Simulation summary

crystal, space group, functional, energy above the hull (EAH) [meV atom⁻¹], cohesion energy [eV per atom], crystal density [g/cc], DFT+SOC formation energy [eV per atom]
SrCaSn, Pnma, r²SCAN, 0.0, 3.19, 3.90, -0.809